Simulation summary

compound; space group; case; theory; remark; isotropic ¹⁷O hyperfine constant A_iso [MHz]; ¹⁷O axial hyperfine parameter b with A∥ = a + 2b [MHz]
wurtzite ZnO; P63mc; P on O's site, charge 0, spin 1/2, about C1 symmetry, nucleus: O with 4 Zn at 1.96 to 1.99 Å, 3.29 Å from the atom with the most spin; r²SCAN on HSE06 geometries; in a test radical the isotropic part was over 25% off the all-electron value; -12.7; -5.83